{"compound": "beta-Ga2O3 (010) (clean surface)", "system": "C atom (in C2H6N; bonded to 3 H and N; C-N 1.40 Å) of reacted SiH(NMe2)3 (split into C4H12N2Si (on Ga and O), H (on Ga) and C2H6N (on Ga)), at a coverage of 0.73/nm²", "method": "r2SCAN ΔSCF on r2SCAN+rVV10 geometries", "remark": "its lab check passed, but had no case like this; the surface is metastable, as it has a lower form; other products may be lower", "C 1s binding energy (referenced to the vacuum level of the adsorbate-free surface, calibrated to one measured line) [eV]": 291.29}
{"compound": "bare a-Al2O3", "system": "C atom (bonded to 3 H and Si; one of 3 alike) of intact adsorbed SiMe3(NMe2), at a coverage of 0.90/nm²", "method": "PBEsol ΔSCF on r2SCAN+rVV10 geometries", "remark": "its lab check passed, but had no case like this; one small patch, and a learned potential made the glass; at best metastable, as a reacted form is lower", "C 1s binding energy (referenced to the vacuum level of the adsorbate-free surface, calibrated to one measured line) [eV]": 290.26}
{"compound": "(10-10)-oriented AlN whose outermost Al atoms each carry one OH and whose outermost N atoms each carry one H", "system": "C atom (in C8H25HfN4; bonded to 3 H and N; one of 8 alike) of reacted Hf(NMe2)4 (split into C6H18HfN3 (on O) and C2H7N (with H from the slab, with no bond to the surface)), at a coverage of 1.08/nm²", "method": "r2SCAN ΔSCF on r2SCAN+rVV10 geometries", "remark": "its lab check passed, but had no case like this; the surface is metastable, as it has a lower form; other products may be lower", "C 1s binding energy (referenced to the vacuum level of the adsorbate-free surface, calibrated to one measured line) [eV]": 289.89}
{"compound": "bixbyite-phase Y2O3(111) after hydroxylation, with 3.1 OH/nm² in bridging positions", "system": "C atom (in C2F3O2; bonded to 3 F and C) of the adsorbed product of the step OH* + CF3COOH → O2CCF3* + H2O, at a coverage of 0.52/nm²", "method": "HSE06 ΔSCF on r2SCAN+rVV10 geometries", "remark": "its lab check passed, but had no case like this; the product may have lower forms; less sure, as electrons probably drifted into a level that the hole pulls down", "C 1s binding energy (referenced to the vacuum level of the adsorbate-free surface, calibrated to one measured line) [eV]": 297.46}
{"compound": "HfO2(-111) (monoclinic, clean surface)", "system": "C atom (bonded to 3 H and N; C-N 1.45 Å; one of 9 alike) of intact adsorbed Ta(NMe2)5, at a coverage of 0.76/nm²", "method": "PBEsol ΔSCF on r2SCAN+rVV10 geometries", "remark": "its lab check passed, but had no case like this; partly dissociated, with a bond stretched by over 18%", "C 1s binding energy (referenced to the vacuum level of the adsorbate-free surface, calibrated to one measured line) [eV]": 290.78}
{"compound": "hydroxylated α-cristobalite SiO2(101) (single silanols, 4.9 OH/nm²)", "system": "C atom (in C4H11N2Sb; bonded to 2 H and N) of the adsorbed product of the step O-Sb(NMe2)2* + H → O-Sb(NMe2)(NMeCH2)* + H2 (earlier: Sb(NMe2)3 binds at O-H and loses NMe2 as HNMe2), at a coverage of 0.61/nm²", "method": "HSE06 ΔSCF on r2SCAN+rVV10 geometries", "remark": "its lab check passed, but had no case like this; the product may have lower forms; less sure, as electrons probably drifted into a level that the hole pulls down; about the mean of a spin-split line", "C 1s binding energy (referenced to the vacuum level of the adsorbate-free surface, calibrated to one measured line) [eV]": 290.15}
{"compound": "pristine p(2×2)-reconstructed Ge(100) with buckled dimers", "system": "C atom (in C5H5; bonded to H and 2 C; C-C 1.36 to 1.45 Å; one of 2 alike) of the adsorbed product of the step MgCp2 → Mg(C5H5)* + C5H5*, at a coverage of 0.78/nm²", "method": "PBEsol ΔSCF on r2SCAN+rVV10 geometries", "remark": "its lab check passed, but had no case like this; the product may have lower forms", "C 1s binding energy (referenced to the vacuum level of the adsorbate-free surface, calibrated to one measured line) [eV]": 288.86}
{"compound": "adsorbate-free Co (0001) facet", "system": "C atom (in CH3; bonded to 3 H, and to 3 Co of the surface) of the adsorbed product of the step InMe3 → InMe2* + Me*, at a coverage of 1.19/nm²", "method": "RPBE ΔSCF on r2SCAN+rVV10 geometries", "remark": "its lab check passed, but had no case like this; the product may have lower forms", "C 1s BE (vs. E_F, one-point calibration to experiment) [eV]": 283.86}
{"compound": "adsorbate-free Mo (110) facet", "system": "C atom (in CH3; bonded to 3 H, and to 3 Mo of the surface) of reacted SiMe3F (split into C2H6FSi (on Mo) and CH3 (on Mo)), at a coverage of 0.89/nm²", "method": "r2SCAN ΔSCF on r2SCAN+rVV10 geometries", "remark": "its lab check passed, but had no case like this; other products may be lower", "C 1s BE (vs. E_F, one-point calibration to experiment) [eV]": 284.16}
{"compound": "(-111)-oriented monoclinic ZrO2 after surface hydroxylation (4.5 × 10¹⁴ OH/cm² in bridging sites)", "system": "C atom (bonded to 3 H and C; C-C 1.53 Å) of intact adsorbed AlEt3, at a coverage of 0.75/nm²", "method": "r2SCAN ΔSCF on r2SCAN+rVV10 geometries", "remark": "its lab check passed, but had no case like this; a bond of the surface opens", "C 1s binding energy (referenced to the vacuum level of the adsorbate-free surface, calibrated to one measured line) [eV]": 289.28}
{"compound": "adsorbate-free Cu (111) facet", "system": "C atom (bonded to 3 H and N; one of 4 alike) of intact adsorbed Hf(NEtMe)4, at a coverage of 0.67/nm²", "method": "PBEsol ΔSCF on r2SCAN+rVV10 geometries", "remark": "its lab check passed, but had no case like this", "C 1s BE (vs. E_F, one-point calibration to experiment) [eV]": 285.23}
{"compound": "adsorbate-free Ta (110) facet", "system": "C atom (in C3H9Si; bonded to 3 H and Si) of reacted SiMe3Cl (split into C3H9Si (on Ta) and Cl (on Ta)), at a coverage of 0.81/nm²", "method": "PBEsol ΔSCF on r2SCAN+rVV10 geometries", "remark": "its lab check passed, but had no case like this; other products may be lower", "C 1s BE (vs. E_F, one-point calibration to experiment) [eV]": 283.87}
{"compound": "fluorine-passivated anatase TiO2(101), 5.2 terminal + 5.2 bridging F per nm²", "system": "C atom (bonded to 2 O and C) of intact adsorbed acetic acid, at a coverage of 0.86/nm²", "method": "r2SCAN ΔSCF on r2SCAN+rVV10 geometries", "remark": "its lab check passed, but had no case like this; less sure, as electrons probably drifted into a level that the hole pulls down", "C 1s binding energy (referenced to the vacuum level of the adsorbate-free surface, calibrated to one measured line) [eV]": 295.96}
{"compound": "clean GaAs(110)", "system": "C atom (in C6H14N; bonded to H, N and 2 C; one of 2 alike) of the adsorbed product of the step SiH3(NiPr2) → SiH3* + NiPr2*, at a coverage of 0.74/nm²", "method": "HSE06 ΔSCF on r2SCAN+rVV10 geometries", "remark": "its lab check passed, but had no case like this; the product may have lower forms", "C 1s binding energy (referenced to the vacuum level of the adsorbate-free surface, calibrated to one measured line) [eV]": 289.78}
{"compound": "amorphous Si2N2O surface with NH2, OH and NH densities of 1.7, 3.4 and 3.4 nm⁻², respectively", "system": "C atom (bonded to 3 H and C) of intact adsorbed MeCHO, at a coverage of 0.85/nm²", "method": "r2SCAN ΔSCF on r2SCAN+rVV10 geometries", "remark": "its lab check passed, but had no case like this; one small patch, and a learned potential made the glass; the surface is metastable, as it has a lower form; at best metastable, as a reacted form is lower", "C 1s binding energy (referenced to the vacuum level of the adsorbate-free surface, calibrated to one measured line) [eV]": 290.19}
{"compound": "adsorbate-free Pt (111) facet", "system": "C atom (bonded to 3 H and Si; one of 3 alike) of intact adsorbed SiMe3Cl, at a coverage of 0.94/nm²", "method": "PBEsol ΔSCF on r2SCAN+rVV10 geometries", "remark": "its lab check passed, but had no case like this; at best metastable, as a reacted form is lower", "C 1s BE (vs. E_F, one-point calibration to experiment) [eV]": 283.50}
{"compound": "pristine (0001) facet of hexagonal-phase La2O3", "system": "C atom (bonded to H, O and 2 C) of intact adsorbed iPrOH, at a coverage of 0.83/nm²", "method": "PBEsol ΔSCF on r2SCAN+rVV10 geometries", "remark": "its lab check passed, but had no case like this; a little less sure, as it converged slowly", "C 1s binding energy (referenced to the vacuum level of the adsorbate-free surface, calibrated to one measured line) [eV]": 291.09}
{"compound": "adsorbate-free W (110) facet", "system": "C atom (in C8H10O2Ru; bonded to O and Ru, and to 3 W of the surface; one of 2 alike) of the adsorbed product of the step Ru(dmbd)(CO)3 → Ru(dmbd)(CO)2* + CO* (dmbd = 2,3-dimethylbutadiene), at a coverage of 0.88/nm²", "method": "PBEsol ΔSCF on r2SCAN+rVV10 geometries", "remark": "its lab check passed, but had no case like this; the product may have lower forms", "C 1s BE (vs. E_F, one-point calibration to experiment) [eV]": 284.65}
{"compound": "bare wurtzite ZnO(10-10) surface", "system": "C atom (in CH3; bonded to 3 H, and to Zn of the surface) of the adsorbed product of the step InMe3 → InMe2* + Me*, at a coverage of 0.75/nm²", "method": "HSE06 ΔSCF on r2SCAN+rVV10 geometries", "remark": "its lab check passed, but had no case like this; the product may have lower forms", "C 1s binding energy (referenced to the vacuum level of the adsorbate-free surface, calibrated to one measured line) [eV]": 287.81}
{"compound": "non-crystalline Ta2O5 carrying 4.7 OH per nm² of surface", "system": "C atom (in C6H17HfN2O; bonded to 3 H and C; one of 2 alike) of the adsorbed product of the step O-Hf(NEtMe)3* + H2O → O-Hf(NEtMe)2(OH)* + HNEtMe (earlier: Hf(NEtMe)4 binds at O-H and loses NEtMe as HNEtMe), at a coverage of 0.79/nm²", "method": "HSE06 ΔSCF on r2SCAN+rVV10 geometries", "remark": "its lab check passed, but had no case like this; one small patch, and a learned potential made the glass; the surface is metastable, as it has a lower form; the product may have lower forms", "C 1s binding energy (referenced to the vacuum level of the adsorbate-free surface, calibrated to one measured line) [eV]": 289.37}
{"compound": "clean GaN(10-10)", "system": "C atom (in CH3Ga; bonded to 3 H and Ga) of reacted GaMe3 (split into CH3Ga (on Ga and N) and 2 × CH3 (on Ga)), at a coverage of 1.01/nm²", "method": "r2SCAN ΔSCF on r2SCAN+rVV10 geometries", "remark": "its lab check passed, but had no case like this; other products may be lower", "C 1s binding energy (referenced to the vacuum level of the adsorbate-free surface, calibrated to one measured line) [eV]": 289.76}
{"compound": "bare InP(110)", "system": "C atom (bonded to H and 2 C; one of 3 alike) of intact adsorbed pyridine, coverage 0.68 per nm²", "method": "HSE06 ΔSCF on r2SCAN+rVV10 geometries", "remark": "its lab check passed, but had no case like this; less sure, as electrons probably drifted into a level that the hole pulls down", "C 1s binding energy (referenced to the vacuum level of the adsorbate-free surface, calibrated to one measured line) [eV]": 290.46}
{"compound": "adsorbate-free Al (111) facet", "system": "C atom (in C5H7O2; bonded to O and 2 C; one of 2 alike) of the adsorbed product of the step Cu(acac)2 → Cu(acac)* + acac*, at a coverage of 0.91/nm²", "method": "r2SCAN ΔSCF on r2SCAN+rVV10 geometries", "remark": "its lab check passed, but had no case like this; the product may have lower forms", "C 1s BE (vs. E_F, one-point calibration to experiment) [eV]": 285.74}
{"compound": "adsorbate-free Ru (0001) facet", "system": "C atom (bonded to H, 2 C and Hf, and to Ru of the surface) of intact adsorbed Hf(MeCp)2Me(OMe), at a coverage of 0.63/nm²", "method": "r2SCAN ΔSCF on r2SCAN+rVV10 geometries", "remark": "its lab check passed, but had no case like this; partly dissociated, with a bond stretched by over 18%; at best metastable, as a reacted form is lower", "C 1s BE (vs. E_F, one-point calibration to experiment) [eV]": 284.54}
{"compound": "adsorbate-free Ir (111) facet", "system": "C atom (bonded to N and 3 C) of intact adsorbed tBuNH2, at a coverage of 0.98/nm²", "method": "PBEsol ΔSCF on r2SCAN+rVV10 geometries", "remark": "its lab check passed, but had no case like this", "C 1s BE (vs. E_F, one-point calibration to experiment) [eV]": 286.13}
{"compound": "clean Si0.5Ge0.5(100)-p(2×2) with buckled dimers", "system": "C atom (bonded to 2 H, C and Zn; one of 2 alike) of intact adsorbed ZnEt2, at a coverage of 0.82/nm²", "method": "r2SCAN ΔSCF on r2SCAN+rVV10 geometries", "remark": "its lab check passed, but had no case like this; one random arrangement of the alloy; at best metastable, as a reacted form is lower", "C 1s binding energy (referenced to the vacuum level of the adsorbate-free surface, calibrated to one measured line) [eV]": 287.84}
{"compound": "bare CoSi2(111), ending in a Si-Co-Si trilayer", "system": "C atom (bonded to H and 2 C; one of 4 alike) of intact adsorbed benzotriazole, coverage 0.91 per nm²", "method": "PBEsol ΔSCF on r2SCAN+rVV10 geometries", "remark": "its lab check passed, but had no case like this", "C 1s BE (vs. E_F, one-point calibration to experiment) [eV]": 284.66}
{"compound": "(2×1)-reconstructed Si(100) surface with one Si–NH2 and one Si–H per dimer, all Si–NH2 on the same side of the row", "system": "C atom (in CH2O2; bonded to H and 2 O, and to Si of the surface) of reacted HCOOH (inserted into a surface Si-Si bond), at a coverage of 0.85/nm²", "method": "HSE06 ΔSCF on r2SCAN+rVV10 geometries", "remark": "other products may be lower", "C 1s binding energy (referenced to the vacuum level of the adsorbate-free surface, calibrated to one measured line) [eV]": 291.41}
{"compound": "beta-Si3N4 (0001) (clean surface)", "system": "C atom (bonded to H, N and 2 C; one of 2 alike) of intact adsorbed SiH3(NiPr2), at a coverage of 0.67/nm²", "method": "PBEsol ΔSCF on r2SCAN+rVV10 geometries", "remark": "its lab check passed, but had no case like this; the surface is metastable, as it has a lower form; at best metastable, as a reacted form is lower", "C 1s binding energy (referenced to the vacuum level of the adsorbate-free surface, calibrated to one measured line) [eV]": 292.24}
{"compound": "bare Cu2O(111)", "system": "C atom (in CH3AlCl; bonded to 3 H and Al) of reacted AlMe2Cl (split into CH3AlCl (on Cu and O) and CH3O (with O from the slab, with no bond to the surface)), coverage 0.81 per nm²", "method": "PBEsol ΔSCF on r2SCAN+rVV10 geometries", "remark": "its lab check passed, but had no case like this; another termination may be more stable; the surface is metastable, as it has a lower form; other products may be lower", "C 1s binding energy (referenced to the vacuum level of the adsorbate-free surface, calibrated to one measured line) [eV]": 289.12}
{"compound": "adsorbate-free Pd (111) facet", "system": "C atom (bonded to 2 H, O and C) of intact adsorbed EtOH, at a coverage of 0.95/nm²", "method": "RPBE ΔSCF on r2SCAN+rVV10 geometries", "C 1s BE (vs. E_F, one-point calibration to experiment) [eV]": 285.88}
{"compound": "clean TiN(100)", "system": "C atom (in C6H5CoO; bonded to H, 2 C and Co; one of 5 alike) of the adsorbed product of the step CoCp(CO)2 → Co(C5H5)(CO)* + CO*, at a coverage of 0.86/nm²", "method": "RPBE ΔSCF on r2SCAN+rVV10 geometries", "remark": "its lab check passed, but had no case like this; the product may have lower forms", "C 1s BE (vs. E_F, one-point calibration to experiment) [eV]": 284.61}